Calculated properties

With PBE, we obtain for CsLu2F7 [No. 65] a computed Eg^dir of 6.43 eV.
With HSE06, we obtain for K2NaAs [F-43m] a computed Eg^dir of 1.23 eV.
With r2SCAN, we obtain for BaCuH3 [No. 186] a computed Eg^dir of 0.87 eV.
With r2SCAN+rVV10, we obtain for CdPbPo2 [No. 19] a computed Eg^dir of 0.78 eV.
Calculations on cesium silver antimony chloride double perovskite with HSEsol yield a computed Eg^dir of 3.18 eV, a computed electronic band gap Eg with SOC included of 2.01 eV, a ρ of 3.96 g/cm3 and a formation energy ΔEcp relative to the most competing phases of -5 meV per atom.
With HSEsol, we obtain for RaCd2As2 [No. 164] a computed Eg^dir of 0.68 eV, a computed electronic band gap Eg with SOC included of 0.55 eV, a ρ of 7.19 g/cm3 and a formation energy ΔEcp relative to the most competing phases of -88 meV per atom.
Calculations on chalcopyrite silver indium selenide with HSE06+D3 yield a computed Eg^dir of 1.00 eV, a ρ of 5.87 g/cm3 and a formation energy ΔEcp relative to the most competing phases of -19 meV per atom. In experiments on AgInSe2 (I-42d), the band gap is 1.18 eV and the density is 5.81 g/cm³ (chalcopyrite, X-ray).
With HSE06, we obtain for Tl3NbSe4 [No. 217] a computed Eg^dir of 2.61 eV.
With HSE06, we obtain for Ir2Se2BrCl [No. 10] a computed Eg^dir of 2.20 eV.
With HSE06, we obtain for HgBrF [No. 62] a computed Eg^dir of 3.31 eV.
With HSEsol, we obtain for BaMgPoTe [No. 24] a computed Eg^dir of 1.85 eV, a ρ of 5.54 g/cm3 and a formation energy ΔEcp relative to the most competing phases of 121 meV per atom.
Calculations on boron oxyfluoride (BOF) [No. 156] with HSE06 yield a computed Eg^dir of 11.05 eV.